DFT results

At the optB88-vdW//rev-vdW-DF2 level, the bond scission of adsorbed CHCHCHCHCC that gives CHCCHCHCC* and H* on molybdenum (110) (remark: not checked against measurements) shows a ΔEr (each adsorbed species calculated separately) of -0.93 eV.
At the r²SCAN+rVV10//rev-vdW-DF2 level, the reaction Si2H6* → 2 SiH3* on Ru(0001) precovered with 5.9 O per nm² (1.02 nm² cell) (remark: not checked against measurements; an adsorbate has partly split; it may split as it lands) shows a ΔEr (each adsorbed species calculated separately) of -0.10 eV.
At the ωB97M-V//r²SCAN+rVV10 level, the reaction O-H* + Hf(NMe2)4 → O-Hf(NMe2)3* + HNMe2 (Hf(NMe2)4 = tetrakis(dimethylamido)hafnium) at a full inhibitor layer of butylphosphonic acid (bound by BuPO3H2 + OH* → PC4H10O3* + H2O; 3.4 per nm²), less one molecule per cell, on OH-terminated amorphous SiO2 (4.1 OH nm⁻²) (simulation cell cross-section 1.45 nm²) (remark: not checked against measurements; one patch of a glass that a learned potential made; the slab has a lower form) shows a ΔE_rxn (separated reactants → adsorbed products) of -1.57 eV.